Simulation summary

Calculations on MnTcO4 (Cmmm) with r2SCAN yield an energy of formation of -1.83 eV/atom.
Calculations on PaNiPt2 (Pnma) (spin polarisation off) with r2SCAN yield an energy of formation of -0.86 eV/atom.
Calculations on LiB (P6/mmm) with r2SCAN+rVV10 yield an energy of formation of -0.10 eV/atom.
With r2SCAN+rVV10, we obtain for Rb3Mo7S14F3 (R3) (spin polarisation off) an energy of formation of -1.33 eV/atom.
Calculations on UTa4N5 (R-3m) with r2SCAN yield an energy of formation of -1.33 eV/atom.
Calculations on KBi2FeO6 (P21) with r2SCAN yield an energy of formation of -1.35 eV/atom.
Calculations on CaPbSiO5 (C2/c) with PBE yield an energy of formation of -2.15 eV/atom.
With PBE, we obtain for BaSn2P2 (R-3m) an energy of formation of -0.53 eV/atom.
Calculations on Cd3In (Pm-3m) with r2SCAN yield an energy of formation of 0.03 eV/atom.
With r2SCAN, we obtain for Ag2SnTe3 (Cc) an energy of formation of -0.16 eV/atom.
Calculations on Li3CoO4 (Pmn21) with r2SCAN+U yield an energy of formation of -1.51 eV/atom.
With r2SCAN, we obtain for Cs2HfZr3O9 (R3m) an energy of formation of -3.24 eV/atom.
With r2SCAN, we obtain for Gd2ZnSb4 (P-4m2) an energy of formation of -0.79 eV/atom.
With r2SCAN+D4, we obtain for HP2O2F3 (P-1) an energy of formation of -2.00 eV/atom.
With r2SCAN, we obtain for BaPtO3 (P63/mmc) an energy of formation of -1.70 eV/atom.
With HSE06, we obtain for Sr3CdTa8O24 (P2) an energy of formation of -2.96 eV/atom.
With HSEsol, we obtain for BaTaS3 (P63/mmc) an energy of formation of -1.71 eV/atom.
With r2SCAN, we obtain for RbHBrF (Ima2) an energy of formation of -1.80 eV/atom.
Calculations on ZrH3 (Pm-3n) with r2SCAN yield an energy of formation of -0.40 eV/atom.
Calculations on FeSI (I212121) with r2SCAN+rVV10 yield an energy of formation of -0.33 eV/atom.
With r2SCAN, we obtain for CsRu2As2 (I4/mmm) an energy of formation of -0.49 eV/atom.
Calculations on CsFeCrO4 (Pna21) with r2SCAN+U yield an energy of formation of -1.91 eV/atom.
With r2SCAN, we obtain for SrRu2O6 (P-31m) an energy of formation of -1.67 eV/atom.
Calculations on PaCo2Be2 (I4/mmm) with PBE yield an energy of formation of -0.29 eV/atom.
With r2SCAN+rVV10, we obtain for Sc3B5C (P-62m) an energy of formation of -0.88 eV/atom.
With PBE, we obtain for NbMoC2 (P63/mmc) an energy of formation of -0.23 eV/atom.
Calculations on Rb2NiCl6 (P63mc) with r2SCAN+rVV10 yield an energy of formation of -1.48 eV/atom.
Calculations on K2AgP (Cmcm) with r2SCAN+rVV10 yield an energy of formation of -0.44 eV/atom.
Calculations on CeCoNiAl (P63mc) with r2SCAN yield an energy of formation of -0.34 eV/atom.
Calculations on HoAu3 (Pmmn) with r2SCAN yield an energy of formation of -0.76 eV/atom.
With r2SCAN, we obtain for LiCd2 (Cmcm) an energy of formation of -0.22 eV/atom.
Calculations on LiV3O4 (P-1) with r2SCAN yield an energy of formation of -2.41 eV/atom.